PET-OMat-S (machine-learned potential) predicts that BaAg2TiS4 in I222 (remark: without LO-TO splitting) has a top optical phonon of 399 cm-1. MACE-MPA-0 (machine-learned potential) predicts that CaGeSi in R3m, #160 (remark: without LO-TO splitting) has a top optical phonon of 286 cm-1. PET-OMAD-S (machine-learned potential) gives Pb3Cd2Te5 in C2/m, #12 (remark: without LO-TO splitting) a top optical phonon of 112 cm-1. PET-OMat-S+D3(BJ) (machine-learned potential) gives Sb4Se3Te3 in Pm (remark: without LO-TO splitting) a top optical phonon of 204 cm-1.